First-principles data

PtAlIn [P4/nmm], 1 + 1 superlattice by DFT (PBEsol) -> bulk modulus 122 GPa
BaSrCaMg [#99], 1 + 1 superlattice by DFT (PBEsol) -> bulk modulus 16 GPa
Co4NiPt [P21/m], 4 + 4 superlattice by SevenNet-0 (machine-learned potential) -> bulk modulus 206 GPa
Ta<sub>5</sub>Ru [#65] by PET-MAD-S 1.6 (machine-learned potential) -> bulk modulus 163 GPa